Simulation summary

Within PBE+U, a two-dimensional structure of FeCoO4 (ε_biax = +2% in plane) is found to have a magnetization M of 0.83 μ_B/atom.

Within PBEsol, WTiO4 [Cmmm, no. 65] (biaxial ε_∥ = +1%, (010) plane) is found to have a V/N of 10.9 Å³ per atom.

Within WC, In3PAs2 [C2, no. 5] (ordered C2 structure with 56% unlike-atom pairs) (remark: doubtful: it includes the strain energy of another functional's geometry) is found to have a formation energy per atom of -0.20 eV per atom.

Cs2AgMn3F12 [R-3m, no. 166] was studied in PBE+U, where its V/N equals 17.5 Å³ per atom.

Ba2TiSnO6 [P4/mmm] was studied in PBE, where its formation energy per atom equals -2.62 eV per atom.

Ag2CuSn [Pmn21, no. 31] was studied in SevenNet-0 (machine-learned potential), where its min. optical phonon freq. at Γ (imag. as negative) equals 55.21 1/cm.

Within GFN1-xTB (tight binding), B3AlP3As [P3m1, no. 156] (remark: without LO-TO splitting) is found to have a maximum zone-center phonon frequency (no LO-TO splitting) of 701 1/cm.

Within GFN1-xTB (tight binding), SiSn [P63mc] is found to have a V/N of 27.5 Å³ per atom.

SnGe3 [R3m, no. 160] was studied in rev-vdW-DF2, where its DOS within ~0.2 eV of E_F equals 0.087 states/eV per atom.

Within LDA (VWN)+SOC, diamond cubic elemental tin (uniaxial ε_[001] = +1.6%, ε_⊥ = 0) is found to have a DOS within ~0.2 eV of E_F of 0.112 states/eV per atom.

RbMnBO3 [P213, no. 198] was studied in PBE+U, where its largest local spin magnetic moment μ_spin equals 4.620 Bohr magnetons.

delafossite CuRhO2 was studied in PBE (remark: without LO-TO splitting), where its maximum zone-center phonon frequency (no LO-TO splitting) equals 655 1/cm.